Calculated properties

r²SCAN gives Li4Zn3Al (space group P-4m2) a heat of formation of -0.23 eV atom⁻¹.